Calculated properties

r2SCAN predicts that Gd2NH3 (Pn-3m) has a shear modulus of 63 GPa and a Young's modulus of 156 GPa.

r2SCAN gives triclinic Na₈Al₆HSi₆O₂₆F (P1) a hole self-trapping energy of 1.72 eV and a depth of the self-trapped hole's level of 3.48 eV.

r2SCAN predicts that a V_Nd⁰ center in orthorhombic CaNd₂Os₃Si₉ (Cmmm) (neodymium-rich environment) has a formation energy of 4.5 eV.

r2SCAN gives tetragonal BaLaThSc₂SiSbS (P4/nmm) (remark: the magnetic order is undecided) a net magnetic moment of 0.3 μB/atom.

r2SCAN+U predicts that rhombohedral Mg₁₁Mn₆Fe₆O₃₂ (R32) has a volume of 11 Å³/atom.

r2SCAN gives the (001) face of monoclinic VP₂O₇ (C2/c) a surface energy of 0.8 J/m2.

r2SCAN+rVV10 gives monoclinic Mg₂CdTe₃ (Cc) a density of 4.46 g/cm³, an energy above competing phases of 2 meV/atom and a cohesive energy of 2.94 eV/atom.

r2SCAN gives cubic MgRhCuSn (F4̄3m) a net magnetic moment of 0.0 μB/atom.